Simulation summary

Crystal & Space group & Theory & Remark & Formation energy [eV/atom] \\
\hline
TlGaSeTe & P4/mbm & WC & doubtful: it includes the strain energy of another functional's geometry & -0.40 \\